First-principles data

Q: What does Boltzmann equation in r2SCAN give for MgB₈O₆ (space group C2/m) (temperature: 300)?
A: The directionally averaged lattice thermal conductivity κL at 300 K from the r2SCAN phonon BTE is 20.05 W m-1 K-1.